Simulation summary

Crystal & Space group & Functional & Interband ε2 (3 eV) & Interband ε2 (5 eV) \\
\hline
Hf$_{3}$NiIr$_{2}$Ga$_{2}$Al & Amm2 & r2SCAN meta-GGA & 20 & 15 \\
SrLaC$_{4}$ & C2/m & r2SCAN meta-GGA & 1.2 & 2.5 \\
Ba3In2SnBi6 & P-3m1 & r2SCAN+rVV10 & 9.3 & 5.0 \\
YAg3Ti4O12 & Im-3 & r2SCAN meta-GGA & 4.2 & 5.3 \\